Calculated properties

At the PBEsol level, In₂AlGaB₂Sb₆ [P1] shows a θD from elastic constants of 267.9 K.
According to PBEsol, Al₄N₃P [P3m1] has a θD from elastic constants of 711.4 K.
At the HSE06 level, Hf₂CO [P4/mmm] shows a θD from elastic constants of 487.5 K.
According to PBEsol, titanium gallium silicide (Ti₄Ga₃Si₅) [Cm] has a θD from elastic constants of 585.2 K.
At the PBEsol level, titanium platinum tin silicide (Ti₃Pt₃Sn₂Si) [P3m1] shows a θD from elastic constants of 320.4 K.
According to PBEsol, orthorhombic FeS₂ (at 8 GPa) has a θD from elastic constants of 757.3 K. In experiments on FeS2 (Pa-3) at ambient pressure, the Debye temperature is 645 K (from Debye-type fit to thermal expansion).
According to PBEsol, ordered Sn₀.₂Ge₀.₁Si₀.₇ [Imm2] has a θD from elastic constants of 416.2 K.
At the HSE06 level, magnesium tantalum nitride (MgTaN₂) [R3̄m] shows a θD from elastic constants of 639.5 K.
According to HSE06, Ag₂SiS₃ [Cc] has a θD from elastic constants of 233.5 K.
According to MACE-MPA-0 (machine-learned potential), silver thallium telluride (AgTlTe) [P4/nmm] has a θD from elastic constants of 80.82 K.
According to PBEsol, sodium hafnium oxide (Na₂HfO₃) [C2/c] has a θD from elastic constants of 327.8 K.
According to PBEsol, In2BNAs2 [Cm] has a θD from elastic constants of 329.9 K.
According to PBEsol, magnesium cadmium zinc sulfide (MgCdZn₂S₄) [R3m] has a θD from elastic constants of 296.1 K.
At the PBEsol level, Y3TaSe7 [Cmcm] shows a θD from elastic constants of 235.0 K.
At the SevenNet-0 (machine-learned potential) level, intermetallic Nb₅Mo [Cmmm] shows a θD from elastic constants of 167.4 K.
At the PBEsol level, rubidium lithium tantalum oxide (RbLiTa₂O₆) [Pmm2] shows a θD from elastic constants of 507.4 K.
According to PBEsol, Sc₃Se₂S₂ [C2/m] has a θD from elastic constants of 404.2 K.
According to PBEsol, lanthanum gold telluride (LaAuTe₂) [Pnnm] has a θD from elastic constants of 113.8 K.
At the PET-OMAD-S (machine-learned potential) level, calcium tungsten oxide (CaWO₄) [P2/c] shows a θD from elastic constants of 329.7 K. Experiment gives CaWO4 (tetragonal, I41/a) a Debye temperature of 348.1 K (295 K, from elastic constants, Hill average of measured adiabatic single-crystal elastic constants).
According to PBEsol, NbZn2Ga [P4/mmm] has a θD from elastic constants of 441.0 K.
At the PBEsol level, Tl₂MgGeS₄ [I4̄2m] shows a θD from elastic constants of 177.0 K.
At the PBEsol level, intermetallic Au₃Ag₂ [C2/m] shows a θD from elastic constants of 187.7 K.
At the PBEsol level, cesium sodium antimonide (CsNa₂Sb) [R3̄m] shows a θD from elastic constants of 161.7 K.
According to LDA, lithium strontium arsenide (LiSrAs) [P4/nmm] has a θD from elastic constants of 330.4 K.
At the PBEsol level, Sn₃SbO₄F₃ [R3] shows a θD from elastic constants of 147.1 K.
At the PBEsol level, V₃C₂N [Immm] shows a θD from elastic constants of 959.2 K.
At the PBEsol level, CsScSeTe [R3m] shows a θD from elastic constants of 210.1 K.
At the PBEsol level, K₅AuO₂Te [P4/mmm] shows a θD from elastic constants of 198.3 K.
At the PBEsol level, zinc tin bromide (ZnSnBr₆) [R3̄] shows a θD from elastic constants of 184.2 K.
At the PBEsol level, BeMg₃S₂Te₂ [R3m] shows a θD from elastic constants of 260.4 K.
At the PBEsol level, intermetallic MgCuZn [I4mm] shows a θD from elastic constants of 364.2 K.
According to HSEsol, Ba₃Zn₃SbAs₂H₃ [R3] has a θD from elastic constants of 302.8 K.